First-principles data

Compound  Space group  Theory  Bulk modulus [GPa]
Sc6RuGe2  P-62m  r²SCAN  89